Computed values

- Sn$_2$PbSi (space group Pmm2, No. 25), +0.75% (001) biaxial strain: LDA strain energy 0.863 meV per atom, avg. in-plane stress (+ = tension) 0.594 GPa
- wurtzite InN (space group P63mc), +1.5% uniaxial strain along [1-100]: vdW-DF-cx strain energy 1.489 meV per atom, uniaxial stress (+ tensile, − compressive) 2.170 GPa
- Al$_2$NP (space group P3m1, No. 156), -2.25% (10$\bar{1}$0) biaxial strain: MACE-MPA-0 (machine-learned potential) strain energy 10.66 meV per atom, avg. in-plane stress (+ = tension) -5.024 GPa
- Y$_3$Sc$_4$N$_7$ (space group Cm, No. 8), -1% (001) biaxial strain: PBE strain energy 3.557 meV per atom, avg. in-plane stress (+ = tension) -4.196 GPa